First-principles data

Crystal; Method; Distance to the nearest Zn atom (at the easiest hop's saddle) [Å]; Height above the clean surface's outermost atom (at the easiest hop's saddle) [Å]; Bader charge (at the easiest hop's saddle) [e]; Magnitude of its Hirshfeld spin moment (at the easiest hop's saddle) [μB]
a single P adatom on Zn(0001); r²SCAN+rVV10; 2.29; 1.81; -0.67; 0.00